* TaCuS2 in P63mc, +1.5% biaxial strain in the (0001) plane: PBE theoretical band gap 0.00 eV